gaseous GeCl3(NCO), name: trichloro(isocyanato)germane; binary-encounter-Bethe (BEB) theory on G0W0 levels//ωB97X-D3(BJ) (remark: not checked against measurements); total electron-impact ionization cross section at 12 eV: 0.00881 Å²; total electron-impact ionization cross section at 15 eV: 1.50 Å²; total electron-impact ionization cross section at 20 eV: 5.27 Å²; total electron-impact ionization cross section at 30 eV: 10.8 Å²; total electron-impact ionization cross section at 50 eV: 15.6 Å²; total electron-impact ionization cross section at 70 eV: 16.6 Å²
gaseous InMeCl2, name: dichloro(methyl)indium; binary-encounter-Bethe (BEB) theory on G0W0 levels//ωB97X-D3(BJ) (remark: not checked against measurements); total electron-impact ionization cross section at 12 eV: 0.268 Å²; total electron-impact ionization cross section at 15 eV: 2.13 Å²; total electron-impact ionization cross section at 20 eV: 5.53 Å²; total electron-impact ionization cross section at 30 eV: 9.88 Å²; total electron-impact ionization cross section at 50 eV: 13.4 Å²; total electron-impact ionization cross section at 70 eV: 14.1 Å²
gaseous WO2(OtBu)2, name: bis(tert-butoxo)dioxotungsten; binary-encounter-Bethe (BEB) theory on G0W0 levels//ωB97X-D3(BJ) (remark: not checked against measurements); total electron-impact ionization cross section at 12 eV: 0.413 Å²; total electron-impact ionization cross section at 15 eV: 3.05 Å²; total electron-impact ionization cross section at 20 eV: 10.2 Å²; total electron-impact ionization cross section at 30 eV: 21.1 Å²; total electron-impact ionization cross section at 50 eV: 30.6 Å²; total electron-impact ionization cross section at 70 eV: 33.1 Å²
gaseous GeHBr3, name: tribromogermane; binary-encounter-Bethe (BEB) theory on G0W0 levels//ωB97X-D3(BJ) (remark: not checked against measurements); total electron-impact ionization cross section at 12 eV: 0.599 Å²; total electron-impact ionization cross section at 15 eV: 3.32 Å²; total electron-impact ionization cross section at 20 eV: 7.60 Å²; total electron-impact ionization cross section at 30 eV: 12.7 Å²; total electron-impact ionization cross section at 50 eV: 16.0 Å²; total electron-impact ionization cross section at 70 eV: 16.1 Å²
gaseous FeOF, name: fluorooxoiron; binary-encounter-Bethe (BEB) theory on Hartree-Fock orbitals with an ωB97M-V threshold (remark: not checked against measurements; its ionization threshold is unsure; a ground state's spin is unsure); total electron-impact ionization cross section at 12 eV: 0.109 Å²; total electron-impact ionization cross section at 15 eV: 0.599 Å²; total electron-impact ionization cross section at 20 eV: 1.54 Å²; total electron-impact ionization cross section at 30 eV: 3.13 Å²; total electron-impact ionization cross section at 50 eV: 4.76 Å²; total electron-impact ionization cross section at 70 eV: 5.38 Å²
gaseous InBr2I, name: dibromoiodoindium; binary-encounter-Bethe (BEB) theory on G0W0 levels//ωB97X-D3(BJ) (remark: not checked against measurements); total electron-impact ionization cross section at 12 eV: 1.11 Å²; total electron-impact ionization cross section at 15 eV: 4.41 Å²; total electron-impact ionization cross section at 20 eV: 8.88 Å²; total electron-impact ionization cross section at 30 eV: 14.0 Å²; total electron-impact ionization cross section at 50 eV: 17.3 Å²; total electron-impact ionization cross section at 70 eV: 17.4 Å²
gaseous WCl5(OtBu), name: (tert-butoxo)pentachlorotungsten; binary-encounter-Bethe (BEB) theory on G0W0 levels//ωB97X-D3(BJ) (remark: not checked against measurements); total electron-impact ionization cross section at 12 eV: 0.880 Å²; total electron-impact ionization cross section at 15 eV: 4.79 Å²; total electron-impact ionization cross section at 20 eV: 13.2 Å²; total electron-impact ionization cross section at 30 eV: 24.5 Å²; total electron-impact ionization cross section at 50 eV: 33.5 Å²; total electron-impact ionization cross section at 70 eV: 35.2 Å²
gaseous NiO(OH), name: hydroxooxonickel; binary-encounter-Bethe (BEB) theory on G0W0 levels//ωB97X-D3(BJ) (remark: not checked against measurements); total electron-impact ionization cross section at 12 eV: 0.0831 Å²; total electron-impact ionization cross section at 15 eV: 0.747 Å²; total electron-impact ionization cross section at 20 eV: 2.06 Å²; total electron-impact ionization cross section at 30 eV: 3.96 Å²; total electron-impact ionization cross section at 50 eV: 5.96 Å²; total electron-impact ionization cross section at 70 eV: 6.75 Å²
gaseous SiFCl2I, name: dichlorofluoroiodosilane; binary-encounter-Bethe (BEB) theory on G0W0 levels//ωB97X-D3(BJ) (remark: not checked against measurements); total electron-impact ionization cross section at 12 eV: 0.450 Å²; total electron-impact ionization cross section at 15 eV: 2.27 Å²; total electron-impact ionization cross section at 20 eV: 5.77 Å²; total electron-impact ionization cross section at 30 eV: 10.6 Å²; total electron-impact ionization cross section at 50 eV: 14.2 Å²; total electron-impact ionization cross section at 70 eV: 14.8 Å²
gaseous TiCl3(hfac), name: trichloro(hexafluoroacetylacetonato)titanium; binary-encounter-Bethe (BEB) theory on Hartree-Fock orbitals with an ωB97M-V threshold (remark: not checked against measurements); total electron-impact ionization cross section at 12 eV: 0.139 Å²; total electron-impact ionization cross section at 15 eV: 1.46 Å²; total electron-impact ionization cross section at 20 eV: 5.37 Å²; total electron-impact ionization cross section at 30 eV: 13.1 Å²; total electron-impact ionization cross section at 50 eV: 21.4 Å²; total electron-impact ionization cross section at 70 eV: 24.4 Å²
gaseous SiHFClBr, name: bromochlorofluorosilane; binary-encounter-Bethe (BEB) theory on G0W0 levels//ωB97X-D3(BJ) (remark: not checked against measurements); total electron-impact ionization cross section at 12 eV: 0.0877 Å²; total electron-impact ionization cross section at 15 eV: 1.29 Å²; total electron-impact ionization cross section at 20 eV: 3.84 Å²; total electron-impact ionization cross section at 30 eV: 7.51 Å²; total electron-impact ionization cross section at 50 eV: 10.5 Å²; total electron-impact ionization cross section at 70 eV: 11.1 Å²
gaseous GeFI3, name: fluorotriiodogermane; binary-encounter-Bethe (BEB) theory on G0W0 levels//ωB97X-D3(BJ) (remark: not checked against measurements); total electron-impact ionization cross section at 12 eV: 1.68 Å²; total electron-impact ionization cross section at 15 eV: 5.19 Å²; total electron-impact ionization cross section at 20 eV: 10.1 Å²; total electron-impact ionization cross section at 30 eV: 15.9 Å²; total electron-impact ionization cross section at 50 eV: 19.4 Å²; total electron-impact ionization cross section at 70 eV: 19.4 Å²
gaseous RuCl2, name: ruthenium dichloride; binary-encounter-Bethe (BEB) theory on G0W0 levels//ωB97X-D3(BJ) (remark: not checked against measurements); total electron-impact ionization cross section at 12 eV: 0.334 Å²; total electron-impact ionization cross section at 15 eV: 2.22 Å²; total electron-impact ionization cross section at 20 eV: 5.30 Å²; total electron-impact ionization cross section at 30 eV: 9.10 Å²; total electron-impact ionization cross section at 50 eV: 11.9 Å²; total electron-impact ionization cross section at 70 eV: 12.4 Å²
gaseous LaCl3(NCMe), name: (acetonitrile)trichlorolanthanum; binary-encounter-Bethe (BEB) theory on G0W0 levels//ωB97X-D3(BJ) (remark: not checked against measurements); total electron-impact ionization cross section at 12 eV: 1.17 Å²; total electron-impact ionization cross section at 15 eV: 4.60 Å²; total electron-impact ionization cross section at 20 eV: 9.66 Å²; total electron-impact ionization cross section at 30 eV: 16.5 Å²; total electron-impact ionization cross section at 50 eV: 21.9 Å²; total electron-impact ionization cross section at 70 eV: 22.7 Å²
gaseous ZrCl4(py), name: tetrachloro(pyridine)zirconium; binary-encounter-Bethe (BEB) theory on G0W0 levels//ωB97X-D3(BJ) (remark: not checked against measurements); total electron-impact ionization cross section at 12 eV: 0.631 Å²; total electron-impact ionization cross section at 15 eV: 4.75 Å²; total electron-impact ionization cross section at 20 eV: 11.9 Å²; total electron-impact ionization cross section at 30 eV: 21.8 Å²; total electron-impact ionization cross section at 50 eV: 29.5 Å²; total electron-impact ionization cross section at 70 eV: 31.0 Å²
gaseous NbCl4(OtBu), name: (tert-butoxo)tetrachloroniobium; binary-encounter-Bethe (BEB) theory on G0W0 levels//ωB97X-D3(BJ) (remark: not checked against measurements); total electron-impact ionization cross section at 12 eV: 0.618 Å²; total electron-impact ionization cross section at 15 eV: 4.05 Å²; total electron-impact ionization cross section at 20 eV: 11.4 Å²; total electron-impact ionization cross section at 30 eV: 21.4 Å²; total electron-impact ionization cross section at 50 eV: 29.4 Å²; total electron-impact ionization cross section at 70 eV: 31.0 Å²
gaseous GeH2Et2, name: diethylgermane; binary-encounter-Bethe (BEB) theory on G0W0 levels//ωB97X-D3(BJ) (remark: not checked against measurements); total electron-impact ionization cross section at 12 eV: 0.472 Å²; total electron-impact ionization cross section at 15 eV: 2.31 Å²; total electron-impact ionization cross section at 20 eV: 6.33 Å²; total electron-impact ionization cross section at 30 eV: 12.0 Å²; total electron-impact ionization cross section at 50 eV: 16.1 Å²; total electron-impact ionization cross section at 70 eV: 16.7 Å²
gaseous HfCl2(OMe)2, name: dichlorodimethoxohafnium; binary-encounter-Bethe (BEB) theory on Hartree-Fock orbitals with an ωB97M-V threshold (remark: not checked against measurements); total electron-impact ionization cross section at 12 eV: 0.125 Å²; total electron-impact ionization cross section at 15 eV: 1.76 Å²
gaseous SnCl4(OH2), name: aquatetrachlorotin; binary-encounter-Bethe (BEB) theory on G0W0 levels//ωB97X-D3(BJ) (remark: not checked against measurements); total electron-impact ionization cross section at 12 eV: 0.0768 Å²; total electron-impact ionization cross section at 15 eV: 2.47 Å²; total electron-impact ionization cross section at 20 eV: 7.16 Å²; total electron-impact ionization cross section at 30 eV: 13.5 Å²; total electron-impact ionization cross section at 50 eV: 18.4 Å²; total electron-impact ionization cross section at 70 eV: 19.2 Å²
gaseous HfCl4(py), name: tetrachloro(pyridine)hafnium; binary-encounter-Bethe (BEB) theory on G0W0 levels//ωB97X-D3(BJ) (remark: not checked against measurements); total electron-impact ionization cross section at 12 eV: 0.606 Å²; total electron-impact ionization cross section at 15 eV: 4.65 Å²; total electron-impact ionization cross section at 20 eV: 11.8 Å²; total electron-impact ionization cross section at 30 eV: 21.6 Å²; total electron-impact ionization cross section at 50 eV: 29.3 Å²; total electron-impact ionization cross section at 70 eV: 30.7 Å²
gaseous TiCl4(OH2), name: aquatetrachlorotitanium; binary-encounter-Bethe (BEB) theory on G0W0 levels//ωB97X-D3(BJ) (remark: not checked against measurements); total electron-impact ionization cross section at 12 eV: 0.205 Å²; total electron-impact ionization cross section at 15 eV: 2.72 Å²; total electron-impact ionization cross section at 20 eV: 7.45 Å²; total electron-impact ionization cross section at 30 eV: 13.7 Å²; total electron-impact ionization cross section at 50 eV: 18.6 Å²; total electron-impact ionization cross section at 70 eV: 19.5 Å²
gaseous AsCl2(OEt), name: dichloro(ethoxy)arsine; binary-encounter-Bethe (BEB) theory on G0W0 levels//ωB97X-D3(BJ) (remark: not checked against measurements); total electron-impact ionization cross section at 12 eV: 0.290 Å²; total electron-impact ionization cross section at 15 eV: 2.26 Å²; total electron-impact ionization cross section at 20 eV: 6.34 Å²; total electron-impact ionization cross section at 30 eV: 12.1 Å²; total electron-impact ionization cross section at 50 eV: 16.8 Å²; total electron-impact ionization cross section at 70 eV: 17.8 Å²
gaseous RuFCl2, name: dichlorofluororuthenium; binary-encounter-Bethe (BEB) theory on G0W0 levels//ωB97X-D3(BJ) (remark: not checked against measurements); total electron-impact ionization cross section at 12 eV: 0.252 Å²; total electron-impact ionization cross section at 15 eV: 1.62 Å²; total electron-impact ionization cross section at 20 eV: 4.56 Å²; total electron-impact ionization cross section at 30 eV: 8.57 Å²; total electron-impact ionization cross section at 50 eV: 12.0 Å²; total electron-impact ionization cross section at 70 eV: 12.8 Å²
gaseous GeFCl, name: chlorofluorogermylene; binary-encounter-Bethe (BEB) theory on G0W0 levels//ωB97X-D3(BJ) (remark: not checked against measurements); total electron-impact ionization cross section at 12 eV: 0.106 Å²; total electron-impact ionization cross section at 15 eV: 0.986 Å²; total electron-impact ionization cross section at 20 eV: 2.76 Å²; total electron-impact ionization cross section at 30 eV: 5.23 Å²; total electron-impact ionization cross section at 50 eV: 7.23 Å²; total electron-impact ionization cross section at 70 eV: 7.67 Å²